## amorphous InGaZnO4, O atom (bonded to 3 In and 1 Ga; 3.30 Å from the defect) at interstitial H (charge +1; as a hydroxyl; nearest metals In at 2.5 Å, In at 2.7 Å, Ga at 2.7 Å, Ga at 2.9 Å and In at 3.1 Å)
HSE06 on r2SCAN geometries results
remark: such values missed their lab check; a learned potential made the glass
oxygen-17 quadrupolar coupling C_Q: 2.76 MHz

## amorphous mixed oxide of indium, gallium and zinc in the atomic proportions 3:1:1, O atom (bonded to 2 In and 1 Ga; 2.69 Å from the defect) at interstitial H (charge +1; as a hydroxyl; nearest metals Zn at 2.4 Å, In at 2.6 Å, Ga at 2.7 Å, In at 3.1 Å and In at 3.1 Å)
HSE06 on r2SCAN geometries results
remark: such values missed their lab check; a learned potential made the glass; the sign means little, as η is near 1
oxygen-17 quadrupolar coupling C_Q: 4.80 MHz

## amorphous mixed oxide of indium, gallium and zinc in the atomic proportions 2:1:2, O atom (bonded to 2 In and 1 Ga at 1.86 to 2.05 Å), no defects, quench #1
LAK on r2SCAN geometries results
remark: such values missed their lab check; a learned potential made the glass
oxygen-17 quadrupolar coupling C_Q: 4.94 MHz

## amorphous indium-zinc oxide (1:3 In:Zn), O atom (bonded to 3 In; to 4 In without the defect; 2.80 Å from the defect) at an O vacancy (charge +2; the missing O was bonded to 4 In; nearest metals In at 2.2 Å, In at 2.5 Å, In at 2.6 Å, In at 2.6 Å and Zn at 2.9 Å)
r2SCAN results
remark: such values missed their lab check; a learned potential made the glass
oxygen-17 quadrupolar coupling C_Q: -3.43 MHz
electric-field-gradient (EFG) asymmetry η: 0.89

## amorphous In-Ga-Zn oxide (In:Ga:Zn = 5:1:6), O atom (bonded to 3 In and 1 Zn; 3.96 Å from the defect) at an O vacancy holding two H (charge 0; as two H on metals; the missing O was bonded to 2 In and 1 Ga; nearest metals Ga at 1.8 Å, In at 2.1 Å, Zn at 3.0 Å, In at 3.2 Å and Zn at 3.4 Å)
LAK on r2SCAN geometries results
remark: such values missed their lab check; a learned potential made the glass; includes a lasting rearrangement of the glass
oxygen-17 quadrupolar coupling C_Q: -2.81 MHz

## amorphous mixed oxide of indium, gallium and zinc in the atomic proportions 1:3:2, O atom (bonded to 1 In, 2 Ga and 1 Zn; 2.93 Å from the defect) at an O vacancy (charge 0; the missing O was bonded to 1 In, 1 Ga and 1 Zn; nearest metals Ga at 1.4 Å, Zn at 1.6 Å, In at 2.4 Å, Ga at 3.1 Å and In at 3.4 Å)
LAK on r2SCAN geometries results
remark: such values missed their lab check; a learned potential made the glass
oxygen-17 quadrupolar coupling C_Q: 2.97 MHz

## amorphous mixed oxide of indium, gallium and zinc in the atomic proportions 5:1:3, O atom (bonded to 4 In; 2.81 Å from the defect) at interstitial H (charge -1; as H on metal; nearest metals In at 2.0 Å, In at 2.1 Å, In at 2.3 Å, Zn at 2.8 Å and Ga at 3.4 Å)
r2SCAN results
remark: such values missed their lab check; a learned potential made the glass; usually not the lowest form at this charge
oxygen-17 quadrupolar coupling C_Q: -2.94 MHz
electric-field-gradient (EFG) asymmetry η: 0.24

## amorphous mixed oxide of indium, gallium and zinc in the atomic proportions 3:1:2, O atom (bonded to 1 In and 2 Ga; 2.89 Å from the defect) at an O vacancy (charge 0; the missing O was bonded to 1 In, 1 Ga and 2 Zn; nearest metals Ga at 1.7 Å, Zn at 1.8 Å, Zn at 1.9 Å, In at 2.6 Å and Ga at 3.3 Å)
LAK on r2SCAN geometries results
remark: such values missed their lab check; a learned potential made the glass
oxygen-17 quadrupolar coupling C_Q: 5.57 MHz